Calculated properties

1. tetragonal Mg₄Ag₃ in I4/mmm: MACE-MPA-0 (machine-learned potential) shear modulus (Hill average) 19.90 GPa, Young's modulus (Hill average) 52.86 GPa, elastic constant C11 66.70 GPa, elastic constant C12 48.17 GPa, elastic constant C13 47.19 GPa, elastic constant C33 51.57 GPa
2. LaNi2Ga in P63/mmc: PET-OMat-S (machine-learned potential) shear modulus (Hill average) 30.44 GPa, Young's modulus (Hill average) 81.17 GPa, elastic constant C11 158.3 GPa, elastic constant C12 72.74 GPa, elastic constant C13 48.83 GPa, elastic constant C33 100.7 GPa
3. tetragonal TaCo₅Al₄ in P4/mmm: MACE-MPA-0 (machine-learned potential) shear modulus (Hill average) 97.50 GPa, Young's modulus (Hill average) 250.4 GPa, elastic constant C11 300.8 GPa, elastic constant C12 130.7 GPa, elastic constant C13 144.0 GPa, elastic constant C33 301.0 GPa
4. AuGaS2 in Cc: PET-MAD-S 1.6+D3(BJ) (machine-learned potential) shear modulus (Hill average) 18.83 GPa, Young's modulus (Hill average) 48.18 GPa, Poisson's ratio (Hill average) 0.279, longitudinal speed of sound in a polycrystal 3.070 km/s, transverse speed of sound in a polycrystal 1.699 km/s, elastic Debye temperature 204.1 K
5. VW2Ge3Si3 in I4mm: MACE-MPA-0 (machine-learned potential) shear modulus (Hill average) 130.9 GPa, Young's modulus (Hill average) 318.6 GPa, elastic constant C11 344.1 GPa, elastic constant C12 130.4 GPa, elastic constant C13 91.50 GPa, elastic constant C33 374.5 GPa
6. tetragonal LaY₃AgAu in I4/mmm: MACE-MPA-0 (machine-learned potential) shear modulus (Hill average) 24.95 GPa, Young's modulus (Hill average) 63.71 GPa, highest zone-centre vibration of the computed cell 122.7 cm⁻¹, energy of mixing from LaY3Ag2 and LaY3Au2 in the P4/mmm structure 0.103 meV/atom, Poisson's ratio (Hill average) 0.277, longitudinal speed of sound in a polycrystal 3.363 km/s
7. ZrTa4Nb3N8 in P3m1: DFT (PBEsol) shear modulus (Hill average) 206.7 GPa, Young's modulus (Hill average) 515.9 GPa, elastic constant C11 620.0 GPa, elastic constant C12 226.9 GPa, elastic constant C13 179.2 GPa, elastic constant C33 655.7 GPa
8. trigonal ordered Ta₁.₅Nb₀.₅IrAl₃ in P3m1: PET-OMat-S (machine-learned potential) shear modulus (Hill average) 93.91 GPa, Young's modulus (Hill average) 238.2 GPa, highest zone-centre vibration of the computed cell 520.2 cm⁻¹, energy of mixing from Ta2IrAl3 and Nb2IrAl3 in the P63/mmc structure 0.518 meV/atom, Poisson's ratio (Hill average) 0.268, longitudinal speed of sound in a polycrystal 5.312 km/s
9. trigonal W₂TiSiC₄ in P3m1: PET-MAD-S 1.6 (machine-learned potential) shear modulus (Hill average) 71.90 GPa, Young's modulus (Hill average) 193.0 GPa, elastic constant C11 281.9 GPa, elastic constant C12 120.5 GPa, elastic constant C13 177.3 GPa, elastic constant C33 375.5 GPa
10. monoclinic PtCu₄Ag in C2/m: EAM (force field) (remark: doubtful: it relaxed to a cell whose proportions differ from the given one's by over 8%) shear modulus (Hill average) 27.06 GPa, Young's modulus (Hill average) 74.93 GPa, highest zone-centre vibration of the computed cell 240.2 cm⁻¹, energy of mixing from PtCu5 and PtAg5 in the C2/m structure 20.69 meV/atom, Poisson's ratio (Hill average) 0.384, longitudinal speed of sound in a polycrystal 3.495 km/s
11. Zr2PtNi in Pmn21: SevenNet-l3i5 (machine-learned potential) shear modulus (Hill average) 24.34 GPa, Young's modulus (Hill average) 69.30 GPa, highest zone-centre vibration of the computed cell 209.5 cm⁻¹, Poisson's ratio (Hill average) 0.423, longitudinal speed of sound in a polycrystal 4.298 km/s, transverse speed of sound in a polycrystal 1.565 km/s
12. tetragonal ordered CsZn₀.₂₅Cd₀.₇₅As in I-42m: PET-OMAD-S (machine-learned potential) shear modulus (Hill average) 13.97 GPa, Young's modulus (Hill average) 34.18 GPa, highest zone-centre vibration of the computed cell 171.1 cm⁻¹, energy of mixing from CsCdAs and CsZnAs in the P4/nmm structure 7.594 meV/atom, Poisson's ratio (Hill average) 0.223, longitudinal speed of sound in a polycrystal 2.613 km/s
13. trigonal PtSnMoS₆ in P312: rVV10 shear modulus (Hill average) 20.36 GPa, Young's modulus (Hill average) 52.10 GPa, elastic constant C11 123.5 GPa, elastic constant C12 36.81 GPa, elastic constant C13 17.83 GPa
14. rhombohedral La₂NiCuO₆ in R-3: PET-OMat-S (machine-learned potential) shear modulus (Hill average) 55.84 GPa, Young's modulus (Hill average) 148.3 GPa, elastic constant C11 220.9 GPa, elastic constant C12 113.1 GPa, elastic constant C13 96.61 GPa, elastic constant C33 241.6 GPa
15. orthorhombic Ga₅Al₂N₇ in Imm2: PET-OMat-S (machine-learned potential) shear modulus (Hill average) 111.6 GPa, Young's modulus (Hill average) 275.6 GPa, Poisson's ratio (Hill average) 0.235, Vickers hardness (empirical estimate) 16.85 GPa
16. tetragonal InAl₈ in I4/mmm: SevenNet-0 (machine-learned potential) shear modulus (Hill average) 7.15 GPa, Young's modulus (Hill average) 20.65 GPa, elastic constant C11 66.24 GPa, elastic constant C12 62.88 GPa, elastic constant C13 51.04 GPa, elastic constant C33 82.85 GPa